LDA gives Ni substituting for Al in calcite-type AlBO3 (space group R-3c) (1 in 8) a net spin moment of the cell of 1 μB and a largest spin moment on one atom of 0.773 μB.
r2SCAN+D3(BJ) predicts that CaMgCu (space group P4/nmm) has a formation energy of -0.1 eV/atom.
r2SCAN gives C14 CeOs<sub>2</sub> a formation energy of -0.2 eV/atom.
PBEsol+SOC gives WHfTiS<sub>6</sub> (space group P312) a net magnetic moment of 0.1 μB/atom.
HSE06 gives a Bi<sub>Ba</sub><sup>×</sup> center in Ba<sub>2</sub>Mg<sub>4</sub>Sn<sub>3</sub>Bi (space group P-4m2) (supercell size: 30 atoms, reference: pure elements) (remark: doubtful: it includes the strain energy of another functional's geometry) a formation energy of 3.2 eV.
r2SCAN predicts that a Cl<sub>P</sub> center (next to 4 Sc, 4 Ti and 1 Zr) in ScZrTi<sub>2</sub>P<sub>2</sub> (space group I4mm) (1 out of 10) has a substitution energy of 1.7 eV.
optB88-vdW gives a (11-20)-oriented surface of Ta<sub>2</sub>NbCN<sub>2</sub> (space group P3m1) (film thickness 7.4 Å) a work function of 4.1 eV.
PBEsol gives a (100)-oriented surface of Fe<sub>2</sub>Pt<sub>4</sub>Pd<sub>3</sub> (space group C2/m) (film thickness 8.2 Å) a mean distance to the nearest neighbour of 2.593 Å, a distance between the film's outermost nuclei of 6.811 Å and a shortest distance between two atoms of 2.511 Å.
WC predicts that a (100)-oriented surface of Ca<sub>2</sub>MgNi<sub>2</sub> (space group Immm) (film thickness 10.3 Å) (remark: doubtful) has a density of states within about 0.2 eV of the Fermi level of 0.489 states/eV per atom.
HSE06 predicts that the (110) surface of Sn2SiGe2 (space group C2/m) (9.7 Å film) (remark: doubtful) has a density of states within about 0.2 eV of the Fermi level of 0.385 states/eV per atom.
r2SCAN+rVV10 gives a Cr<sub>Ti</sub><sup>×</sup> center in Cr<sub>2</sub>TiHf<sub>2</sub>N<sub>5</sub> (space group R-3m) (supercell of 40 atoms) (remark: doubtful) a net spin moment of the cell of 22.05 μB.
r2SCAN predicts that a (11-20)-oriented surface of NiAgF<sub>2</sub> (space group R-3m) (film thickness 8.7 Å) (remark: doubtful) has a density of states within about 0.2 eV of the Fermi level of 0.305 states/eV per atom and a spin polarisation near the Fermi level of -64.38 %.